* Hg2GeS4 [I-42m]: HSE06 photon energy at which the absorption coefficient reaches 10 μm⁻¹ 3.209 eV, optical reflectance for 589 nm light 21.00 %, index of refraction at 589 nm 2.691, imaginary part of the refractive index at 589 nm 0.058, index of refraction at 193 nm 2.387, imaginary part of the refractive index at 193 nm 1.112